DFT results

According to DFT (LDA), Ta2NbW6Al3 (Immm) (remark: doubtful: it includes the strain energy of another functional's geometry) has an energy of mixing ΔE_mix (reference states: TaW2Al and NbW2Al, both in space group Fm-3m) of -0.743 meV atom⁻¹.